DFT results

Task: estimate the MACE-MPA-0+D3(BJ) (machine-learned potential) result for Ga₃In₃P₂Sb₄ (C222, #21).
Answer: volume per atom 28.4 Å^3/atom

Q: What does r2SCAN+rVV10 give for Nb2Co3Sn (P63/mmc)?
A: The volume per atom is 14.0 Å^3/atom.